First-principles data

* β-Ga2O3 (space group C2/m, #12), (Ge_Ga–H_i) defect complex, 0 charge state, on the gallium site with 4 oxygen neighbors between 1.84 and 1.87 Å: r2SCAN (remark: such values missed their lab check, which had only other elements) Ga 2p initial-state CLS (binding-energy scale, perfect-crystal reference) of one atom at a distance of 4.2 Å from the defect centre 0.15 eV